DFT results

Si–O bond scission in SiF3-OSi(OH)2F, a molecular model of SiO2, via acidic hydrolysis with H3O⁺ in water, 3 further explicit waters, etchant at 1 mol/L, associative path
functional: ωB97M-V/SMD//B3LYP-D4
remark: this method missed its lab check; probably too high, as the hydronium must stay beside the bond
E_el(INT3, adduct) − E_el(separated reactants): -21.1 kJ/mol
electronic energy of the fourth transition structure (breaking of the Si–O bond) measured from the reactants at infinite separation: -7.8 kJ/mol
electronic energy of the post-reactive complex measured from the reactants at infinite separation: -22.9 kJ/mol

aqueous cleavage of the Si-O bond of SiF2-O in the ring SiF2O(SiH2O)4 (a cluster model of SiO2) by acid hydrolysis with H3O⁺, 3 further explicit waters, etchant at 1 mol/L, associative path
functional: ωB97M-V/SMD//B3LYP-D4
remark: this method missed its lab check; probably too high, as the hydronium must stay beside the bond
E_el(INT3, adduct) − E_el(separated reactants): -8.2 kJ/mol
electronic energy of the fourth transition structure (breaking of the Si–O bond) measured from the reactants at infinite separation: -1.2 kJ/mol
electronic energy of the post-reactive complex measured from the reactants at infinite separation: -23.8 kJ/mol

aqueous cleavage of the Si-N bond of Si(NH2)3-N(SiH3)2 (a cluster model of silicon nitride) by NH2OH (by its O), 3 further explicit waters, etchant at 1 mol/L, associative path
functional: ωB97M-V/SMD//B3LYP-D4
remark: this method missed its lab check
E_el(INT3, adduct) − E_el(separated reactants): -87.4 kJ/mol
electronic energy of the fourth transition structure (breaking of the Si–N bond) measured from the reactants at infinite separation: -11.4 kJ/mol
electronic energy of the post-reactive complex measured from the reactants at infinite separation: -88.4 kJ/mol

the aqueous cleavage of the Si-N bond of Si(NH2)3-NHSi(CH3)3 (a cluster model of SiCN) by HF, 3 further explicit waters, etchant at 1 mol/L, associative path
functional: ωB97M-V/SMD//B3LYP-D4
remark: this method missed its lab check
E_el(INT3, adduct) − E_el(separated reactants): -91.8 kJ/mol
electronic energy of the fourth transition structure (breaking of the Si–N bond) measured from the reactants at infinite separation: -74.7 kJ/mol
electronic energy of the post-reactive complex measured from the reactants at infinite separation: -147.5 kJ/mol